DFT results

[r²SCAN] rhombohedral boron subarsenide [R-3m]: mean atomic volume = 9 A^3/atom
[r²SCAN] Mg3Pt2Zn [Cmmm]: main component V_zz of the EFG tensor at Zn = 2.07 ×10²¹ V/m², EFG asymmetry parameter η at the Zn site = 0.17, absolute value of the nuclear quadrupole coupling constant of zinc = 6.11 MHz, highest nuclear quadrupole resonance frequency of zinc = 1.82 MHz
[r²SCAN] orthorhombic CaAg3F6 [Cmmm]: hole effective mass along [010] = 12 mₑ, hole effective mass along a = 13 mₑ, hole effective mass along the c axis = 16 mₑ
[r²SCAN+rVV10 shifted to the HSE06 gap] triclinic C12H18N2O3S [P-1]: long-wavelength limit of the optical refractive index n_∞ = 1.69, ε_inf = 2.84, index of refraction n for 589 nm light = 1.72, long-wavelength Δn = 0.221, optical anisotropy Δn (589 nm) = 0.249, Abbe coefficient = 31
[r²SCAN+U] monoclinic CaLaTi2O6 [Pc]: absolute value of the nuclear quadrupole coupling constant of lanthanum = 51.0 MHz, highest nuclear quadrupole resonance frequency of lanthanum = 10.6 MHz
[r²SCAN] orthorhombic Sr2AgSn3 [Pmm2]: R at λ = 450 nm = 47 %, R at λ = 550 nm = 50 %, R at λ = 633 nm = 44 %, R at λ = 650 nm = 44 %
[r²SCAN] orthorhombic Mg2Pd5Au [Pbam]: Drude plasma frequency = 4.95 eV, Fermi velocity v_F (rms) = 4.44 ×10⁵ m/s, resistivity–mean free path product (ρλ) = 11.0 ×10⁻¹⁶ Ω m², minimum plasma frequency = 4.88 eV, maximum plasma frequency = 5.06 eV, figure of merit ρλ along the optimal transport axis = 10.2 ×10⁻¹⁶ Ω m²
[r²SCAN+rVV10 shifted to the HSE06 gap] C13H14N2O6S [P-1]: long-wavelength limit of the optical refractive index n_∞ = 1.78, ε_inf = 3.16, index of refraction n for 589 nm light = 1.82, long-wavelength Δn = 0.356, optical anisotropy Δn (589 nm) = 0.400, Abbe coefficient = 24
[r²SCAN] Mg2Au4GaSn [R-3m]: average QTAIM charge of Mg = 1.65 e, average QTAIM charge of Au = -1.07 e, average QTAIM charge of Ga = 0.56 e, average QTAIM charge of Sn = 0.41 e
[r²SCAN] tetragonal DyAu2Al2 [P4/nmm]: hyperbolic bandwidth = 0.00 eV, average imaginary part of the interband relative permittivity (800–2500 nm) = 28
[r²SCAN] Na2N2F [R-3m]: magnetic moment per atom = 0.1 μB/atom
[r²SCAN] orthorhombic CaCd3O4 [Cmmm]: electron effective mass = 0.21 mₑ
[r²SCAN+rVV10] orthorhombic Nb2NiTe5 [Cmcm]: Fermi-level DOS projected onto Ni 3d orbitals (per eV per Ni atom) = 0.27, Fermi-level DOS projected onto Nb 4d orbitals (per eV per Nb atom) = 0.45, Fermi-level DOS projected onto Te 5s orbitals (per eV per Te atom) = 0.005, Fermi-level DOS projected onto Te 5p orbitals (per eV per Te atom) = 0.14
[r²SCAN] tetragonal ZrPd5Si [P4/mmm]: resistivity × MFP, worst axis = 37.0 ×10⁻¹⁶ Ω m²
[r²SCAN] monoclinic Li2YMnSe4 [P2/m]: Fermi-level DOS projected onto Y 4d orbitals (per eV per Y atom) = 0.049, Fermi-level DOS projected onto Mn 3d orbitals (per eV per Mn atom) = 0.39, Fermi-level DOS projected onto Se 4p orbitals (per eV per Se atom) = 0.33
[r²SCAN+rVV10] cubic Ca3AsBr3 [Pm-3m]: shear modulus = 26.5 GPa, tensile modulus = 65.1 GPa, Poisson's ratio = 0.23, mass per unit volume = 3.54 g/cm3, bulk modulus under hydrostatic loading = 39.8 GPa, elastic anisotropy (universal index) = 0.75